Q: What does LAK ΔSCF on r2SCAN geometries give for a Ga atom (with a share of the trapped electrons; neighbours O at 1.87, 1.87 and 2.04 Å; nearest metal Zn at 2.40 Å; 1.45 Å from the defect) at an O vacancy with one H 2.7 Å away (charge -1; as H on metal; the missing O was bonded to 1 Ga and 2 Zn; the metals nearest to the vacant site are Ga at 1.4 Å, Zn at 1.8 Å, Ga at 2.9 Å, Zn at 3.4 Å and Ga at 3.7 Å) in amorphous InGaZnO4 of low density (5.53 g/cm³) (remark: not checked against measurements; a learned potential made the glass; metals trap two of the electrons, and in HSE06 such forms are almost never as stable as charge +1; without the cell's charged background, about 0.2 eV higher per unit of positive charge)?
A: The core-level Ga 2p binding-energy shift (relative to its element's mean in the defect-free film) is -0.81 eV.

Task: estimate the r2SCAN ΔSCF result for the Li_Ga–S_N pair in gallium(III) nitride (charge -1, atom: Ga with 3 N at 1.92 to 1.93 Å and 1 S at 2.22 Å, 2.2 Å from the defect) (remark: such values missed their lab check, which had only other elements).
Answer: core-level Ga 2p binding-energy shift (relative to the perfect crystal) -0.07 eV, initial-state part of the Ga 2p shift (relative to the perfect crystal) 0.05 eV and final-state (screening) part of the Ga 2p shift (relative to the perfect crystal) -0.12 eV